{"compound": "Ru", "space_group": "Fm-3m", "system": "in uniaxial strain normal to (111), lateral lattice held", "method": "r²SCAN", "remark": "not checked against measurements; run without spin, though a magnetic state lies lower at the highest stress; approximate; only a few wavevectors were tested", "critical true stress σc (phonon instability occurs first) [GPa]": 18.5, "relative elongation ΔL/L0 at the first loss of stability [%]": 3.1}
{"compound": "cubic CaO", "space_group": "Fm3̄m", "system": "under [111] uniaxial tensile stress", "method": "r²SCAN", "remark": "not checked against measurements; approximate; only a few wavevectors were tested", "critical true stress σc (phonon instability occurs first) [GPa]": 34.8, "relative elongation ΔL/L0 at the first loss of stability [%]": 17.5}
{"compound": "orthorhombic TiSi₂", "space_group": "Fddd", "system": "C54 (b < a < c), compression along [100] with the remaining stresses relaxed", "method": "r²SCAN", "remark": "not checked against measurements; approximate; only a few wavevectors were tested", "critical true stress σc (phonon instability occurs first) [GPa]": 62.3, "engineering compression strain at which the crystal first becomes unstable [%]": 11.9}
{"compound": "tetragonal TiAl", "space_group": "P4/mmm", "system": "L1₀, compressive loading along [110], remaining stress components relaxed to zero", "method": "r²SCAN", "remark": "not checked against measurements; approximate; only a few wavevectors were tested", "ideal strength (true stress, limited by elastic instability) [GPa]": 30.2, "engineering compression strain at which the crystal first becomes unstable [%]": 12.1}
{"compound": "ScN", "space_group": "Fm-3m", "system": "in tension along [110], other stresses relaxed", "method": "r²SCAN", "remark": "not checked against measurements; approximate; only a few wavevectors were tested", "critical true stress σc (phonon instability occurs first) [GPa]": 23.8, "relative elongation ΔL/L0 at the first loss of stability [%]": 7.2}
{"compound": "hexagonal Pd₂Si", "space_group": "P6̄2m", "system": "structure type Fe₂P, tensile axis ∥ [101̄0], other σij = 0", "method": "r²SCAN", "remark": "not checked against measurements; approximate; only a few wavevectors were tested", "critical true stress σc (phonon instability occurs first) [GPa]": 4.18, "relative elongation ΔL/L0 at the first loss of stability [%]": 4.0}